Computed values

r2SCAN run on francium manganese chloride (Fr2MnCl4) in I4/mmm, #139, Br at the Cl position (Br_Cl) (next to 1 Mn), 1/16 substitution finished: total spin moment per cell = 0.000 μ_B, maximum local spin moment = 4.536 μ_B
PBEsol run on Sc2CoGa intermetallic in P4/mmm, #123, neutral Ga monovacancy (V_Ga), 32-atom simulation cell, with respect to the elemental phases finished: energy of formation = 1.73 eV
HSE06 run on cesium vanadium oxide (Cs2V5O13) in I4mm, #107, neutral Ne interstitial (Ne_i), 40-atom simulation cell, with respect to the elemental phases (remark: doubtful: it includes the strain energy of another functional's geometry) finished: energy of formation = 0.05 eV
WC run on tantalum molybdenum nitride (TaMoN2) in P-3m1, #164, (11-20) facet, t_film = 8.6 Å (remark: doubtful: it includes the strain energy of another functional's geometry) finished: surface energy per unit area = 2.69 J/m^2
AM05 run on WRhPt3Ni intermetallic in Cmcm, #63, (010) facet, t_film = 14.0 Å (remark: doubtful: it includes the strain energy of another functional's geometry) finished: surface energy per unit area = 1.84 J/m^2
PET-OMat-S (machine-learned potential) run on nickel selenide (NiSe) in P-3m1, #164 (remark: doubtful: it includes the strain energy of another functional's geometry) finished: heat of formation = -0.26 eV/atom [observed: NiSe (phase not stated): formation enthalpy -14.1 kcal/mol (298 K)]
HSEsol run on sodium iridium sulfide (NaIrS2) in P-3m1, #164, (10-10) facet, t_film = 15.7 Å finished: ionization potential = 5.13 eV
SevenNet-l3i5 (machine-learned potential) run on RuCo4NiCu2 intermetallic in Immm, #71 finished: V/N = 11.5 Å³/atom